First-principles data

* SnGe3Se2Te2 [Cm]: DFT-LDA (remark: doubtful: it includes the strain energy of another functional's geometry) ΔH_f -0.17 eV/atom
* B19 MoIr [Pmma]: PET-MAD-S 1.6 (machine-learned potential) ΔH_f -0.31 eV/atom
* orthorhombic ordered Ga0.8Al0.2Sb [Imm2]: MACE-MPA-0 (machine-learned potential) ΔH_f -0.16 eV/atom
* triclinic La3Y3TaNbO14 [P1]: DFT-LDA (remark: doubtful: it includes the strain energy of another functional's geometry) ΔH_f -3.73 eV/atom